DFT results

* monoclinic ZnUO<sub>4</sub> in P2<sub>1</sub>/c, Li<sub>Zn</sub>: r2SCAN, against HSE06's band edges defect donor level below the conduction band edge 3.02 eV, acceptor level above the VBM 0.57 eV, deepest defect level measured from the nearest band edge 0.57 eV